Computed values

r2SCAN gives vacancy-mediated indium diffusion in rhenium (P6₃/mmc) (occupying the Re lattice site, associated with a missing Re atom) a Bader charge of In (at the transition state) of 0.36 e, a magnetic moment of In (at the transition state) of 0 μB, a relaxation volume (at the transition state) of 1.2 Å³ and a shortest In-Re distance (at the transition state) of 2.77 Å.
r2SCAN gives an In atom dissolved interstitially in amorphous TiSi (starting positions at the largest voids, after relaxation, mean over sites) (remark: a learned potential made the glass) a Bader charge of In (at rest) of -0.28 e, a Bader volume of In (at rest) of 20.7 Å³, a magnetic moment of In (at rest) of 0 μB and a distance from In to its nearest atom (at rest) of 2.65 Å.
r2SCAN predicts that an extra In atom in amorphous Ta50N32O18 (relaxed from the largest voids, mean over sites) (remark: a learned potential made the glass) has a Bader charge of In (at rest) of 0.79 e, a Bader volume of In (at rest) of 18.6 Å³, a magnetic moment of In (at rest) of 0 μB and a distance from In to its nearest atom (at rest) of 2.19 Å.
r2SCAN predicts that In(C) in ditantalum carbide (P3̄m1) has a Bader charge of In of -0.64 e, a magnetic moment of In of 0 μB, a relaxation volume of 19.5 Å³, a shortest In-Ta distance of 2.51 Å and a shortest In-C distance of 3.14 Å.
r2SCAN predicts that a S(As)-Va(In) pair in CuAu-type In₀.₅Ga₀.₅As (In and Ga in alternate (001) planes (the real alloy is mostly random), charge -2, atom: In with 1 S at 2.58 Å and 3 As at 2.63 to 2.64 Å, 2.6 Å from the defect) has a Bader charge of In (ground state) of 0.81 e and a change in the Bader charge of In (from the perfect crystal) of 0.10 e.
r2SCAN predicts that substitutional indium on an tungsten site in a-W₆₄B₂₀N₁₆ (mean value over the sites sampled) (remark: a learned potential made the glass) has a Bader charge of In of 0.52 e, a Bader volume of In of 14.3 Å³, a magnetic moment of In of 0 μB and a distance from In to its nearest atom of 2.29 Å.
r2SCAN on r2SCAN+rVV10 geometries gives a surface In atom (bonded to 4 O, and to Cl of the adsorbate; 0.8 Å below the adsorbate-free surface's top heavy atom) beside reacted TiCl4 (split into Cl3Ti (on In and O) and Cl (on In)) on bare bixbyite In2O3(111) (coverage 0.56 per nm²) (remark: other products may be lower) a Bader charge of In (ground state) of 1.88 e and a Bader charge of In (with the core hole, counting its charge) of 2.29 e.
r2SCAN predicts that In(Co) in cobalt disilicide (Fm3̄m) has a Bader charge of In of -0.17 e, a magnetic moment of In of 0 μB, a relaxation volume of 18.6 Å³ and a shortest In-Si distance of 2.60 Å.
r2SCAN gives In(N) in Ti₂CN (I4₁/amd) (ordered alloy) a Bader charge of In of -0.30 e, a magnetic moment of In of 0 μB, a relaxation volume of 19.3 Å³, a shortest In-Ti distance of 2.43 Å, a shortest In-C distance of 3.03 Å and a shortest In-N distance of 3.06 Å.
r2SCAN gives an In atom dissolved interstitially in amorphous Mo₂C (starting positions at the largest voids, after relaxation, mean over sites) (remark: a learned potential made the glass) a Bader charge of In (at the easiest hop's saddle) of 0.07 e, a Bader volume of In (at the easiest hop's saddle) of 17.1 Å³, a magnetic moment of In (at the easiest hop's saddle) of 0 μB and a distance from In to its nearest atom (at the easiest hop's saddle) of 2.54 Å.
r2SCAN predicts that In(Mo) in molybdenum monocarbide (P6̄m2) has a Bader charge of In of 1.10 e, a magnetic moment of In of 0 μB, a relaxation volume of 5.2 Å³, a shortest In-C distance of 2.36 Å and a shortest In-Mo distance of 2.79 Å.